Computed values

Within r2SCAN+rVV10, the reaction HfCp(NMe2)3 → C11H22HfN3* + H* (by C-H scission; HfCp(NMe2)3 = (cyclopentadienyl)tris(dimethylamido)hafnium) at a full inhibitor layer of 2,2,6,6-tetramethyl-3,5-heptanedione (enol) (bound by Hthd → C11H19O2* + ½ H2; 1.3 per nm²), less one molecule per cell, on bare W(110) (1.48 nm² cell) is found to have a Bader charge of the reacting W atom at the transition state of 0.17 e, a Bader charge of the reacting C atom at the transition state of 0.15 e and a Bader charge of the reacting H atom at the transition state of -0.15 e.